compound  case  theory  remark  ZPE-uncorrected reaction energy (electronic energies only) [eV]  Gibbs free energy of reaction at 200 °C and 1 bar partial pressure of each gas [eV]  Gibbs free energy of reaction at 300 °C and 1 bar partial pressure of each gas [eV]  Gibbs free energy of reaction at 400 °C and 1 bar partial pressure of each gas [eV]
reaction CoCp(CO)2(g) + 2 Al(C2H5)3(g) → CoAl(s) + AlCp(g) + 4 C2H4(g) + 2 C2H6(g) + 2 CO(g) + H2(g)  -  optB88-vdW//rev-vdW-DF2  this method missed its lab check, putting depositions too far uphill  3.35  -1.45  -2.35  -3.22
reaction Ni(iPr-dad)2(g) + 25 O3(g) → Ni(s) + 12 CO2(g) + 4 HCN(g) + 13 H2(g) + 25 O2(g) + H2O(g)  iPr-dad: 1,4-diisopropyl-1,4-diazabutadiene  rev-vdW-DF2  this method missed its lab check, putting depositions too far uphill  -72.55  -94.29  -98.32  -102.31
reaction MoCp2Cl2(g) + 2 SiH(CH3)3(g) → Mo(s) + 2 SiCl(CH3)3(g) + 2 CpH(g)  -  optB88-vdW//rev-vdW-DF2  this method missed its lab check, putting depositions too far uphill  -0.78  -1.62  -1.80  -1.98
reaction Co(tmeda)Cl2(g) + CH3CH2OH(g) → Co(s) + tmeda(g) + CH3CHO(g) + 2 HCl(g)  tmeda: tetramethylethylenediamine  RPBE//rev-vdW-DF2  this method missed its lab check, putting depositions too far uphill  1.27  -0.42  -0.70  -0.98
overall reaction 5 Ti(C$_{6}$H$_{6}$)$_{2}$(g) + 3 SiCl$_{4}$(g) + 6 H$_{2}$(g) ⟶ Ti$_{5}$Si$_{3}$(s) + 10 C$_{6}$H$_{6}$(g) + 12 HCl(g)  -  optB88-vdW//rev-vdW-DF2  this method missed its lab check, putting depositions too far uphill  3.69  -1.89  -3.08  -4.24
reaction Ru(chd)(CO)3(g) + AlH(CH3)2(g) → RuAl(s) + 1/2 chd(g) + 1/2 C6H6(g) + 3 CO(g) + 2 CH4(g)  chd: 1,3-cyclohexadiene  r2SCAN+rVV10//rev-vdW-DF2  this method missed its lab check, putting depositions too far uphill  -0.40  -2.86  -3.35  -3.83
the reaction WOCl4(g) + 2 Zn(C2H5)2(g) → W(s) + 2 ZnCl2(g) + 3/2 C2H4(g) + 2 C2H6(g) + CO(g) + H2(g)  -  rev-vdW-DF2  this method missed its lab check, putting depositions too far uphill  -0.03  -3.11  -3.68  -4.25
reaction of gaseous ZrBr$_{4}$ with 4 SiH$_{3}$N(CH$_{3}$)$_{2}$(g) to give solid ZrSi$_{2}$, 4 CH$_{3}$NCH$_{2}$(g), 2 SiBr$_{2}$(g) and 8 H$_{2}$(g)  -  RPBE//rev-vdW-DF2  this method missed its lab check, putting depositions too far uphill  8.12  1.69  0.57  -0.57